First-principles data

r2SCAN+rVV10//rev-vdW-DF2 predicts that the surface reaction TaI5(ads) + AlCl3(ads) → AlCl3I(ads) + TaI4(ads) on Al-terminated Al3Ta(110) (remark: this method puts whole depositions too far uphill) has a reaction energy with each species adsorbed separately of -0.17 eV.